First-principles data

Task: estimate the LDA result for orthorhombic Re1 Ti1 V1 [No. 74].
Answer: N(E) within ~0.2 eV of E$_F$ 0.516 states/eV per atom

Task: estimate the r2SCAN result for ZrN [P63/mmc] (-3% biaxial strain in the (0001) plane).
Answer: N(E) within ~0.2 eV of E$_F$ 0.282 states/eV per atom

Q: What does LDA give for tetragonal Ag1 As1 O2 [No. 99] (pressurized to 1.5 GPa) (remark: doubtful)?
A: The N(E) within ~0.2 eV of E$_F$ is 0.110 states/eV per atom.

Q: What does PW91 give for rhombohedral Co1 Ir1 [No. 166] (-2.25% biaxial (0001) strain at constant perpendicular cell length) (remark: not the ground state)?
A: The N(E) within ~0.2 eV of E$_F$ is 1.399 states/eV per atom, the average electron speed at the Fermi level is 3.939 10⁵ m/s, the spin polarization around the Fermi energy is -0.56 % and the largest local magnetic moment (spin contribution) is 1.184 μ_B.

Task: estimate the r2SCAN result for hexagonal ordered Ru$_2$Ge$_{0.5}$Si$_{0.5}$ [No. 187] (pressurized to 6 GPa).
Answer: N(E) within ~0.2 eV of E$_F$ 0.889 states/eV per atom and spin polarization around the Fermi energy -48.02 %

Q: What does LDA give for a freestanding sheet of Pt1 Se1?
A: The N(E) within ~0.2 eV of E$_F$ is 0.620 states/eV per atom.

Q: What does PBE give for tetragonal copper(II) oxide [No. 131] (under biaxial strain of -0.8% in the (001) plane)?
A: The N(E) within ~0.2 eV of E$_F$ is 0.559 states/eV per atom, the average electron speed at the Fermi level is 2.968 10⁵ m/s, the strain energy E$_s$ is 1.308 meV/atom and the mean biaxial stress (tension positive) is -1.469 GPa.

Q: What does PW91 give for CoCu [P-6m2]?
A: The N(E) within ~0.2 eV of E$_F$ is 0.974 states/eV per atom, the average electron speed at the Fermi level is 3.302 10⁵ m/s, the spin polarization around the Fermi energy is -65.28 % and the largest local magnetic moment (spin contribution) is 1.695 μ_B.

Q: What does PBE give for monoclinic Pt1 S4 V1 [No. 10]?
A: The N(E) within ~0.2 eV of E$_F$ is 0.416 states/eV per atom, the spin polarization around the Fermi energy is 76.03 % and the largest local magnetic moment (spin contribution) is 1.115 μ_B.

Task: estimate the PBE result for rhombohedral Ge1 Mo1 Ti1 [No. 160].
Answer: N(E) within ~0.2 eV of E$_F$ 0.956 states/eV per atom, average electron speed at the Fermi level 2.999 10⁵ m/s, orientationally averaged unscreened plasma frequency 4.478 eV, bare in-plane plasma frequency ω$_p$,ab 4.483 eV, free-carrier plasma energy in the c direction 4.469 eV and ρ$_{0λ}$ averaged over transport directions 10.26 10⁻¹⁶ Ω m²

Q: What does PBE give for monoclinic Fe2 O1 Ti4 [No. 12] (+1.5% biaxial (001) strain at constant perpendicular cell length) (remark: doubtful)?
A: The N(E) within ~0.2 eV of E$_F$ is 0.955 states/eV per atom, the strain energy E$_s$ is 6.141 meV/atom and the mean biaxial stress (tension positive) is 4.858 GPa.

Q: What does r²SCAN+rVV10 give for monoclinic Mo1 Nb1 Se4 [No. 8]?
A: The N(E) within ~0.2 eV of E$_F$ is 0.540 states/eV per atom.

Q: What does PBE give for hexagonal Nb1 Sb1 Se4 [No. 187]?
A: The N(E) within ~0.2 eV of E$_F$ is 0.711 states/eV per atom.

Task: estimate the PBEsol result for orthorhombic ordered PtGe$_{0.5}$Si$_{0.5}$ [No. 26] (uniaxial [001] strain of +1.2%).
Answer: N(E) within ~0.2 eV of E$_F$ 0.233 states/eV per atom, strain energy E$_s$ 1.093 meV/atom and axial stress under uniaxial loading (tensile positive) 1.898 GPa

Task: estimate the MS2 result for zinc-blende gallium bismuthide [No. 216] (uniaxial [001] strain of +1.6%) (remark: doubtful: the k-mesh, or the interpolation on it, may be too coarse).
Answer: N(E) within ~0.2 eV of E$_F$ 0.103 states/eV per atom

Q: What does PBEsol give for a freestanding sheet of vanadium(III) oxide chloride (in-plane strain: -1.2%, biaxial)?
A: The N(E) within ~0.2 eV of E$_F$ is 0.852 states/eV per atom, the spin polarization around the Fermi energy is 100 %, the largest local magnetic moment (spin contribution) is 1.848 μ_B, the strain energy E$_s$ is 3.252 meV/atom and the avg. in-plane σ$_{2D}$ (tension > 0) is -1.744 N/m.

Task: estimate the PBEsol result for tetragonal tin antimonide [No. 123] (uniaxial [110] strain of +0.75%).
Answer: N(E) within ~0.2 eV of E$_F$ 0.569 states/eV per atom

Q: What does PBE give for rhombohedral ordered GaAs$_{0.5}$Sb$_{0.5}$ [No. 160]?
A: The N(E) within ~0.2 eV of E$_F$ is 0.023 states/eV per atom.

Task: estimate the PBEsol result for orthorhombic Ca1 Co2 O5 Sr1 [No. 47] (under biaxial strain of -2.4% in the (001) plane).
Answer: N(E) within ~0.2 eV of E$_F$ 0.637 states/eV per atom, spin polarization around the Fermi energy -86.95 %, largest local magnetic moment (spin contribution) 1.967 μ_B, strain energy E$_s$ 13.04 meV/atom and mean biaxial stress (tension positive) -7.751 GPa

Q: What does PBE give for Cu2In5 [I4/mmm] (at 2 GPa)?
A: The N(E) within ~0.2 eV of E$_F$ is 0.413 states/eV per atom.

Q: What does LDA give for trigonal C3 Nb2 Zr1 [No. 164]?
A: The N(E) within ~0.2 eV of E$_F$ is 0.310 states/eV per atom.

Q: What does LDA give for trigonal C3 Si2 Sn1 [No. 156]?
A: The N(E) within ~0.2 eV of E$_F$ is 0.316 states/eV per atom.

Task: estimate the LDA result for hexagonal Ba3 P1 [No. 193] (pressurized to 6 GPa) (remark: doubtful).
Answer: N(E) within ~0.2 eV of E$_F$ 0.765 states/eV per atom

Task: estimate the PBEsol result for W2CoNi [P4/mmm] (remark: not the ground state).
Answer: N(E) within ~0.2 eV of E$_F$ 1.226 states/eV per atom, spin polarization around the Fermi energy 0.24 % and largest local magnetic moment (spin contribution) 0.263 μ_B